DFT results

When Ca2NiPd in Fm-3m is calculated with HSEsol, the bulk modulus is 57 GPa.

When vanadium gallium germanide (V4GaGe) in P4/mmm is calculated with SevenNet-l3i5 (machine-learned potential), the bulk modulus is 126 GPa.

We ran HSE06 on Na2PdPtP2S8 in Fmmm and found that its bulk modulus is 21 GPa.

We ran MACE-MPA-0 (machine-learned potential) on Cd2HgZnS4 in Pmm2 and found that its bulk modulus is 53 GPa.

When ZnSe (F-43m) is measured, the bulk modulus is 59.5 GPa (cubic, single crystal, 298 K, from single-crystal elastic constants at constant E). We ran AFQMC on zinc-blende ZnSe in F-43m and found that its bulk modulus is 63 GPa.

We ran PET-OMat-S (machine-learned potential) on rubidium zinc phosphide (RbZnP) in P4/nmm and found that its bulk modulus is 24 GPa.

When TiNi2Pb in Fm-3m is calculated with PBEsol, the bulk modulus is 159 GPa.

When intermetallic Nb2MnVPt4 in Cmmm is calculated with PBEsol, the bulk modulus is 250 GPa.

We ran PET-MAD-S 1.6 (machine-learned potential) on Sr2Mg2Ag4Al3In in Cm and found that its bulk modulus is 52 GPa.

We ran PBEsol on Al4PAsSb2 in I-42m and found that its bulk modulus is 64 GPa.

We ran HSE06 on intermetallic ZnInAl in P4/nmm and found that its bulk modulus is 50 GPa.

We ran PET-OMAD-S (machine-learned potential) on MoRh6Al in P4/mmm and found that its bulk modulus is 252 GPa.